Calculated properties

- trigonal SbSe (P3̄m1): r2SCAN+rVV10 ρ_calc 5.94 g/cm^3, energy above the lowest-energy combination of other phases 22 meV per atom, E_coh 2.97 eV atom⁻¹, total DOS at the Fermi energy 0.03 per eV per atom
- Mn4Co8Ga3As (R-3m): DFT (r2SCAN) ρ_calc 8.82 g/cm^3, energy above the lowest-energy combination of other phases 0 meV per atom, E_coh 4.12 eV atom⁻¹, total DOS at the Fermi energy 0.48 per eV per atom
- Ta11PtSi24 (C2): DFT (r2SCAN) ρ_calc 9.19 g/cm^3, energy above the lowest-energy combination of other phases 57 meV per atom, E_coh 6.10 eV atom⁻¹, total DOS at the Fermi energy 0.24 per eV per atom
- monoclinic ordered Hf₀.₅Zr₁.₅S₃ (C2/m): r2SCAN+rVV10 ρ_calc 5.34 g/cm^3, energy above the lowest-energy combination of other phases 4 meV per atom, E_coh 6.17 eV atom⁻¹, total DOS at the Fermi energy 0.43 per eV per atom
- LuVO3 (Pnma): r2SCAN+U ρ_calc 8.31 g/cm^3, energy above the lowest-energy combination of other phases -21 meV per atom
- orthorhombic Sr₃Ga₂N₄ (Pnna): r2SCAN+rVV10 ρ_calc 5.30 g/cm^3, energy above the lowest-energy combination of other phases -13 meV per atom, E_coh 4.31 eV atom⁻¹; vs experiment: density 5.204 g/cm³ (orthorhombic, X-ray density)
- monoclinic Ag₂CdGeSeS₃ (Cm): DFT (r2SCAN) ρ_calc 5.03 g/cm^3, energy above the lowest-energy combination of other phases 15 meV per atom, E_coh 3.17 eV atom⁻¹
- cubic TiTaRu₂ (Fm3̄m): DFT (r2SCAN) ρ_calc 11.87 g/cm^3, energy above the lowest-energy combination of other phases 29 meV per atom, E_coh 6.92 eV atom⁻¹, total DOS at the Fermi energy 0.78 per eV per atom
- tetragonal SrIrGe₃ (I4mm): DFT (r2SCAN) ρ_calc 8.16 g/cm^3, energy above the lowest-energy combination of other phases -44 meV per atom, E_coh 4.69 eV atom⁻¹, total DOS at the Fermi energy 0.32 per eV per atom
- orthorhombic Ag₃InSb₂ (Cmcm): r2SCAN+rVV10 ρ_calc 8.18 g/cm^3, energy above the lowest-energy combination of other phases 135 meV per atom, E_coh 2.89 eV atom⁻¹, total DOS at the Fermi energy 0.32 per eV per atom
- FeIrBr6 (P-31c): r2SCAN+U+rVV10 ρ_calc 5.68 g/cm^3, energy above the lowest-energy combination of other phases -3 meV per atom
- 4H-ZnS (P6₃mc): DFT (r2SCAN) ρ_calc 4.13 g/cm^3, energy above the lowest-energy combination of other phases -598 meV per atom, E_coh 3.19 eV atom⁻¹; vs experiment: ZnS (phase not stated): cohesive energy 615.51 kJ/mol (atomisation enthalpy at 298 K); ZnS (α, hexagonal, P63mc): density 3.98 g/cm³
- triclinic Ti₁₆Sn₃WO₄₀ (P1): DFT (r2SCAN) ρ_calc 5.01 g/cm^3, energy above the lowest-energy combination of other phases 36 meV per atom, E_coh 6.45 eV atom⁻¹, total DOS at the Fermi energy 0.12 per eV per atom
- trigonal Ba₃Zn₃(TeO₆)(PO₄)₂ (P321): r2SCAN+rVV10 ρ_calc 5.22 g/cm^3, energy above the lowest-energy combination of other phases 4 meV per atom, E_coh 5.14 eV atom⁻¹
- rhombohedral Sc₃Pd₄ (R3̄): DFT (r2SCAN) ρ_calc 7.63 g/cm^3, energy above the lowest-energy combination of other phases -4 meV per atom, E_coh 4.98 eV atom⁻¹, total DOS at the Fermi energy 0.49 per eV per atom
- cubic ordered MgTe₀.₂₅Se₀.₇₅ (P4̄3m): r2SCAN+rVV10 ρ_calc 3.46 g/cm^3, energy above the lowest-energy combination of other phases 32 meV per atom, E_coh 3.56 eV atom⁻¹